Simulation summary

Within r²SCAN, Ti3Sn2O10 (Cmm2) is found to have a density of 5.40 g/cm³, an energy above competing phases of 36 meV/atom and a cohesive energy of 5.95 eV/atom. TmCrO3 (Pnma) was studied in r2SCAN+U+rVV10, where its density equals 8.47 g/cm³ and its energy above competing phases equals -59 meV/atom. wadeite-type K2TiSi3O9 was studied in r²SCAN, where its density equals 2.97 g/cm³, its energy above competing phases equals -19 meV/atom and its cohesive energy equals 6.03 eV/atom. Zr7Se (Fm-3m) was studied in r²SCAN, where its density equals 6.80 g/cm³, its energy above competing phases equals 266 meV/atom, its cohesive energy equals 5.43 eV/atom and its states at Fermi level equals 0.98 per eV per atom. Cu2CdSnSe3S (Cm) was studied in r²SCAN, where its density equals 5.51 g/cm³, its energy above competing phases equals 14 meV/atom and its cohesive energy equals 3.30 eV/atom. Within r²SCAN, TmAuAl2 (Cmcm) is found to have a density of 9.27 g/cm³, an energy above competing phases of 11 meV/atom and a states at Fermi level of 0.25 per eV per atom. Within r²SCAN, La3Au4 (R-3) is found to have a density of 11.11 g/cm³, an energy above competing phases of -12 meV/atom, a cohesive energy of 4.54 eV/atom and a states at Fermi level of 0.72 per eV per atom. TiFeCoSi (F-43m) was studied in r²SCAN, where its density equals 6.83 g/cm³, its energy above competing phases equals 37 meV/atom, its cohesive energy equals 5.25 eV/atom and its states at Fermi level equals 0.26 per eV per atom. CsCl-type RuSi (Pm-3m) was studied in GGA-PBEsol, where its density equals 8.70 g/cm³, its energy above competing phases equals -78 meV/atom and its states at Fermi level equals 0.13 per eV per atom. When it is measured, the density is 8.5 g/cm³ (β, B2). Sr23MgSn4O32 (Cmmm) (no spin) was studied in r2SCANh, where its density equals 4.93 g/cm³. Within r²SCAN, SrCuSF (P4/nmm) is found to have a density of 5.01 g/cm³, an energy above competing phases of -17 meV/atom and a cohesive energy of 4.69 eV/atom. Sc3BO6 (Pnma) was studied in r²SCAN, where its density equals 3.71 g/cm³, its energy above competing phases equals 35 meV/atom and its cohesive energy equals 7.04 eV/atom.